DFT results

| Formula | Space group | System | Functional | Result |
|---|---|---|---|---|
| orthorhombic barium antimonide Ba3Sb4 | Fdd2 | (101) surface plane, Sb termination above Sb and 2 Ba, from the bulk band edges | hybrid DFT (HSE06) | IP 3.79 eV |
| orthorhombic Al2Mo3O12 | - | Mg-for-Al substitution, defect formation energy minimized over growth conditions | r2SCAN with HSE06 band edges | formation energy at the VBM for charge state +1 1.77 eV; formation energy at the VBM for charge state 0 2.15 eV; formation energy at the VBM for charge state -1 3.23 eV |